formula  symmetry  system  method  remark  result
InGaZnO4  P2/m  interstitial F, with its cations ordered, net spin 3 μB at charge +2 and 2 μB at charge +1, in a metastable form at charge +1  r2SCAN meta-GGA  the same atoms are lower as another defect; one charge would lose its carrier to a band; depends on the cell's size; from an extrapolated curve; such barriers missed their lab check, and real ones can be far lower  hole capture barrier Eb (classical, CCD, initial charge state q = +1) 0.36 eV
fluorinated α-phase Al₂O₃(0001) with 15.3 F per square nanometre  -  reaction Al* + 3 F* + 3 C2H6(g) → Al vacancy + Al(C2H5)3(g) + 3 HF(g) at a top Al atom (originally bonded to 3 O and 3 F), 1.37 nm² cell  RPBE//r²SCAN+rVV10  r2SCAN+rVV10 missed its lab check on which materials etch  ΔE_overall per atom removed 8.44 eV
methylated amorphous SiO2 (a model of SiOCH), with 2.8 Si-CH3 and 1.4 OH per nm², carrying the product of O-H* + Mo(NtBu)2(NMe2)2 → O-Mo(NtBu)2(NMe2)* + HNMe2  -  reaction Mo(NtBu)2(NMe2)* + H2 → MoH(NtBu)2* + HNMe2, 1.45 nm² cell, gas at 10 Pa  transition-state theory on HSE06-D3(BJ)//r²SCAN+rVV10  not checked against measurements; one patch of a glass that a learned potential made; the reference surface relaxed to a lower form; the slab may have a lower form  Arrhenius activation energy of the reaction from the adsorbed state at 250 °C 1.31 eV; log10 of the first-order rate constant for reaction of the adsorbed species, in s⁻¹, at 250 °C -2.1; decadic logarithm of the reverse reaction rate constant, k in s⁻¹, at 250 °C -1.1; Ea,des of the gaseous product at 250 °C (Arrhenius) 0.93 eV; common logarithm of k_des in s⁻¹ for the volatile product at 250 °C 8.6; lg of the reactive collision probability at the surface at 250 °C -15.1
formation of Ta(CH₃)* and CH₄* from Ta(CH₃)₂* and H* on the nitrogen-terminated (101̄1) facet of ε-TaN  -  -  harmonic transition-state theory on r²SCAN+rVV10//rev-vdW-DF2  the same calculation in rev-vdW-DF2 missed its lab check on barriers; the saddle is only one stage's, and another may be higher; DFT didn't follow the whole path  log10(kf/s⁻¹) at 200 °C, per site at unit coverages -7.5; log10(kf/s⁻¹) at 300 °C, per site at unit coverages -3.8; log10(kf/s⁻¹) at 400 °C, per site at unit coverages -1.2; log10 of the reverse reaction rate per site in s⁻¹ at unit coverages and 300 °C 3.8
LuCuSn  P63mc  r2SCAN structure  r²SCAN with spin–orbit coupling  -  ⟨vF⟩ 6.39 ×10⁵ m/s
B2 Mo3  P4/mbm  averaged over orientations, single crystal with fully diffuse surfaces  RPBE + a Boltzmann size-effect model  not checked against measurements; its bulk resistivity comes from a calculation that missed its lab check  thin-film resistivity at 295 K and 5 nm thickness 33.2 μΩ-cm; thin-film resistivity at 295 K and 10 nm thickness 28.4 μΩ-cm; thin-film resistivity at 295 K and 20 nm thickness 26.1 μΩ-cm; thin-film resistivity at 295 K and 50 nm thickness 24.8 μΩ-cm
gas-phase dissociative ionization e⁻ + GaH2(OEt) → GaH2 + OEt⁺ (rearranged) + 2 e⁻  -  -  r²SCAN-D4//ωB97X-D3(BJ)  not checked against measurements  Eth (thermochemical, 0 K) 10.22 eV
the aqueous cleavage of the Si-N bond of Si(OH)3-NHSiH3 (a cluster model of silicon nitride) by NH3  -  3 further explicit waters, etchant at 1 mol/L, associative path  PBE0-D3(BJ)/SMD//B3LYP-D4  this method missed its lab check; ωB97M-V's Si-N barriers are far below those from measured etch rates  Gibbs energy of activation at 25 °C taken as the largest increase from the reactants or any preceding minimum 89.7 kJ mol⁻¹; log10 of the pseudo-first-order Eyring rate constant per bond in s⁻¹ at 25 °C and 1 mol/L etchant -2.9
gaseous MoO(Me-amd)  -  name: (N,N'-dimethylacetamidinato)oxomolybdenum  ωB97X-D3(BJ)  -  Hirshfeld partial charge on molybdenum 0.51 e; Hirshfeld partial charge on oxygen -0.43 e; Hirshfeld charge on the N,N'-dimethylacetamidinato ligand -0.08 e; spin population (Hirshfeld) of the molybdenum atom 2.76; spin population (Hirshfeld) of the oxygen atom 0.06; Hirshfeld spin population on the N,N'-dimethylacetamidinato ligand 0.18
bare Ru(0001) surface  -  reaction Ru(tmm)(CO)3 → C7H5O3Ru* + H* (by C-H scission; Ru(tmm)(CO)3 = tricarbonyl(trimethylenemethane)ruthenium) at a full inhibitor layer of pentanenitrile (bound by BuCN → C5H8N* + ½ H2; 2.5 per nm²), 1.57 nm² cell, gas at 10 Pa  transition-state theory on rev-vdW-DF2//r²SCAN+rVV10  not checked against measurements; with estimated vibrations  Arrhenius activation energy of the reaction from the adsorbed state at 250 °C 1.06 eV; log10 of the first-order rate constant for reaction of the adsorbed species, in s⁻¹, at 250 °C 2.2; decadic logarithm of the reverse reaction rate constant, k in s⁻¹, at 250 °C 9.1; lg of the reactive collision probability at the surface at 250 °C -10.6
the reaction MoHF5* + H* → MoF5* + H2* on Mo(110)  -  -  optB88-vdW//rev-vdW-DF2  this method puts whole depositions too far uphill  reaction energy relative to isolated adsorbed species, without coadsorbate interactions 0.12 eV
pristine Cu(111)  -  ordered monolayer of the alcohol C12H26O (R-OH → RO* + ½ H2, R = dodecyl), 4.55 molecules per nm², 1 per cell  r²SCAN+rVV10 on rev-vdW-DF2 geometries  not checked against measurements  reaction energy per molecule relative to the uncoated surface and gas-phase molecules (negative = favorable) -1.35 eV; surface work function prior to functionalisation 4.94 eV
adsorbed P(CH₃)₂ on Al-terminated θ-CuAl₂(001)  -  -  r²SCAN+rVV10//rev-vdW-DF2  the same calculation in rev-vdW-DF2 missed its lab check  formation energy referenced to gas-phase CH₄, PH₃ and H₂ -0.18 eV
SiMe3Cl adsorbed on bare α-MoO3(010)  -  coverage 0.77 per nm², intact  r²SCAN+rVV10  at best metastable, as a reacted form is lower in r2SCAN+rVV10  energy cost of deforming the surface to its adsorbed geometry 0.02 eV; adsorbate preparation energy 0.01 eV; interaction energy of the strained adsorbate and surface in the distortion/interaction analysis -0.38 eV; Ec^nl contribution to E_ads -0.28 eV
dissociative electron attachment to gas-phase ZrO producing Zr⁻ and O  -  -  PBE0-D3(BJ)//ωB97X-D3(BJ)  not checked against measurements; a ground state's spin is unsure; an atom's spin-orbit lowering may be too small  Eth (thermochemical, 0 K) 7.15 eV
Ir(PF₃)₂* fragmentation step giving Ir(PF₃)* + PF₃* on an Ir(111) slab  -  -  harmonic transition-state theory on optB88-vdW//rev-vdW-DF2  the same calculation in rev-vdW-DF2 missed its lab check on barriers; the saddle has no imaginary mode on a rigid slab  log10 kf(200 °C) in s⁻¹ 7.3; log10 kf(300 °C) in s⁻¹ 8.2; log10 kf(400 °C) in s⁻¹ 8.8; log10 of the reverse reaction rate per site in s⁻¹ at unit coverages and 300 °C 8.6